DFT results

| Formula | Case | Functional | Remark | −E_form per atom of the adsorbed cluster, relative to isolated adatoms (positive = stable) [eV] | Energy to remove one atom from the cluster as an isolated adatom [eV] |
|---|---|---|---|---|---|
| a 2-atom Rh cluster on α-cristobalite SiO2(101) with 2.4 OSiMe3 and 2.4 OH per nm² | lowest form found, unreacted with the surface | HSE06+D3(BJ)//r2SCAN+rVV10 | the same calculation in r2SCAN+rVV10 missed its lab check; an atom lies within the surface; may include a change of the surface itself; rests on an intact structure that is metastable against reacting with the surface | 0.45 | 0.89 |